Simulation summary

1. HCl/Y2O3(111) (bixbyite phase, coverage 1.5 nm⁻², clean starting surface), in-plane supercell area: 1.94 nm2: r²SCAN+rVV10 pre-modification mean Bader charge of surface O that becomes bonded to 1 added H -1.44 e, avg. Bader partial charge, surface O carrying 1 added H, after modification -1.36 e, pre-modification average O–Y back-bond distance (bonds that remain unbroken) at surface O sites that bind 1 added H 2.198 Å, avg. O-Y back bond length, modified surface, intact bonds, surface O with 1 added H 2.418 Å
2. rearranged surface-fluorinated m-HfO2(-111) slab bearing F, with a further 2 F substituted for each of 4.6 O atoms per nm², in-plane supercell area: 1.31 nm2: r²SCAN+rVV10 (remark: a rebuilt layer, which a real surface needn't reach) initial mean Bader charge on lifted surface Hf with 3 bonds to added F 2.81 e, ⟨q_Bader⟩ after modification, lifted surface Hf bonded to 3 added F 2.91 e, mean length of the intact back bonds to F before the modification (lifted surface Hf bonded to 3 F of the added atoms) 2.138 Å, mean length of the intact back bonds to F after the modification (lifted surface Hf bonded to 3 F of the added atoms) 2.095 Å
3. initially pristine wurtzite ZnO(10-10) with HCl adsorbed at 4.5 nm⁻², in-plane supercell area: 1.34 nm2: r²SCAN+rVV10 pre-modification mean Bader charge of surface Zn that becomes bonded to 1 added Cl 1.24 e, avg. Bader partial charge, surface Zn carrying 1 added Cl, after modification 1.26 e, pre-modification average Zn–O back-bond distance (bonds that remain unbroken) at surface Zn sites that bind 1 added Cl 1.888 Å, avg. Zn-O back bond length, modified surface, intact bonds, surface Zn with 1 added Cl 1.994 Å
4. pristine InP(110) after adsorption of 2.0 HBr/nm², in-plane supercell area: 1.47 nm2: r²SCAN+rVV10 pre-modification mean Bader charge of surface P that becomes bonded to 1 added H -0.82 e, avg. Bader partial charge, surface P carrying 1 added H, after modification -0.14 e, pre-modification average P–In back-bond distance (bonds that remain unbroken) at surface P sites that bind 1 added H 2.528 Å, avg. P-In back bond length, modified surface, intact bonds, surface P with 1 added H 2.562 Å
5. Si0.5Ge0.5(100) with 6.5 O atoms per nm² adsorbed onto its 2×1 phase of doubly Cl-occupied dimers (one Cl on each atom), in-plane supercell area: 1.23 nm2: r²SCAN+rVV10 (remark: a rebuilt layer, which a real surface needn't reach; one random arrangement of the alloy) pre-modification mean Bader charge of surface Si that becomes bonded to 1 added O 0.48 e, avg. Bader partial charge, surface Si carrying 1 added O, after modification 1.37 e, mean interatomic distance prior to modification along the retained back-bonds to Ge and Si neighbours, for surface Si later bound to 1 newly introduced O 2.395 Å, average length of intact back bonds to Ge and Si after modification, for surface Si bonded to 1 added O 2.376 Å
6. F adsorbed on clean AlN(10-10), coverage 6.5 nm⁻², in-plane supercell area: 0.93 nm2: r²SCAN+rVV10 (remark: a rebuilt layer, which a real surface needn't reach) pre-modification mean Bader charge of surface Al that becomes bonded to 1 added F 2.47 e, avg. Bader partial charge, surface Al carrying 1 added F, after modification 2.52 e, pre-modification average Al–N back-bond distance (bonds that remain unbroken) at surface Al sites that bind 1 added F 1.847 Å, avg. Al-N back bond length, modified surface, intact bonds, surface Al with 1 added F 1.861 Å
7. initially uncovered monoclinic-phase ZrO2 (-111) facet following adsorption of 10.5 HF per square nanometre, in-plane supercell area: 1.33 nm2: r²SCAN+rVV10 (remark: a rebuilt layer, which a real surface needn't reach) initial mean Bader charge on lifted surface Zr with 5 bonds to added F 2.65 e, ⟨q_Bader⟩ after modification, lifted surface Zr bonded to 5 added F 2.80 e, mean intact Zr–O back-bond length prior to modification for a raised surface Zr atom that binds 5 added F 2.281 Å, average length of the remaining back bonds to O on the modified surface, for lifted surface Zr binding 5 added F 2.140 Å
8. Si(110) bearing one H per top Si atom, following adsorption of 3.2 H per nm², in-plane supercell area: 1.25 nm2: r²SCAN+rVV10 (remark: a rebuilt layer, which a real surface needn't reach) pre-modification mean Bader charge of surface Si that becomes bonded to 1 added H 0.45 e, avg. Bader partial charge, surface Si carrying 1 added H, after modification 1.14 e, mean d(Si–Si) of intact back bonds, pre-modification, surface Si receiving 1 added H 2.349 Å, mean bond distance from surface Si carrying 1 added H to its back-bonded Si neighbors, intact bonds, after modification 2.342 Å